amorphous SiO2 with 4.1 OH per nm², band of the antisymmetric C-H stretch of CH3 bonded to N (the lower in wavenumber of 2 such; one mode per cell) at the reacting site after the step O-H* + SiMe2(NMe2)2 → O-SiMe(NMe2)2* + CH4, 1.5 nm² cell | r²SCAN+rVV10 (remark: such values missed their lab check in r2SCAN+rVV10; one small patch, and a learned potential made the glass; the product may have lower forms) | vibrational frequency in the harmonic approximation: 3046 cm-1 | anharmonic wavenumber estimated from a Morse potential: 2912 cm-1 | ν̃_harm with H replaced by ²H: 2254 cm-1
Si(001)-2×1 with adsorbed H on all spectator sites, band of the Si-H stretch of SiH bonded to two Si (one mode per cell) at the reacting site after the step Cl* + H* → HCl(g) (with both atoms from the first of two neighbouring top atoms that aren't dimerised (SiH-Cl and SiH-H); each site atom also has an outer H), slab model with a cell area of 2.4 nm² | rev-vdW-DF2 (remark: the product may have lower forms) | vibrational frequency in the harmonic approximation: 2088 cm-1
β-Si₃N₄(0001) with 6.0 NH₂/nm² and 6.0 NH/nm², gain peak (mostly the bend of NH bonded to two Si) in the infrared difference spectrum (after less before, reacting groups only, field normal to the surface, 20 cm-1 line width) of the step N-H* + Hf(NEtMe)4 → N-Hf(NEtMe)3* + HNEtMe, slab model with a cell area of 1.5 nm² | r²SCAN+rVV10 (remark: such values missed their lab check in r2SCAN+rVV10; the product may have lower forms) | vibrational frequency in the harmonic approximation: 1158 cm-1
HfO₂(001) (monoclinic, hydroxylated, 7.6 bridging OH/nm²), band of the bend of OH bonded to two Hf (the highest in wavenumber of 5 such; one mode per cell) at the reacting site after the step O-H* + HfCl4 → O-HfCl3* + HCl, slab model with a cell area of 1.1 nm² | PBEsol (remark: such values missed their lab check in r2SCAN+rVV10; the product may have lower forms) | vibrational frequency in the harmonic approximation: 1245 cm-1
otherwise H-covered Ge(001)-2×1, with its top layer of Si, band of the Si-H stretch of SiH2 bonded to two Ge (the higher in wavenumber of 2 such; one mode per cell) at the reacting site before the step Cl* + H* → HCl(g) (with both atoms from the first of two neighbouring top atoms that aren't dimerised (SiH-Cl and SiH-H); each site atom also has an outer H), slab model with a cell area of 2.6 nm² | PBEsol | vibrational frequency in the harmonic approximation: 2140 cm-1